[transition-state theory on HSE06-D3(BJ)//r2SCAN+rVV10] methylated a-SiO2 (SiOCH model) with 2.8 Si-CH3 and 1.4 OH per nm², SiCl4 adsorbed, 1.45 nm² cell, gas at 10 Pa (remark: not checked against measurements; one patch of a glass that a learned potential made; the slab may have a lower form): log10 θ_eq of the intact molecule at 250 °C, neglecting reactions = -6.7
[transition-state theory on optB88-vdW//r2SCAN+rVV10] a-Si3N4 with an areal density of 4.3 per nm² for NH2 and 4.3 per nm² for NH, Mo(CO)6 adsorbed on a full inhibitor layer of butyltrihydroxysilane (bound by Si(nBu)(OH)3 + NH2* → SiC4H11O3* + NH3; 3.4 per nm²), less one molecule per cell,, 1.16 nm² cell, gas at 10 Pa (remark: not checked against measurements; one patch of a glass that a learned potential made; the reference layer relaxed to a lower form; the slab has a lower form; with estimated vibrations): log10 θ_eq of the intact molecule at 250 °C, neglecting reactions = -2.7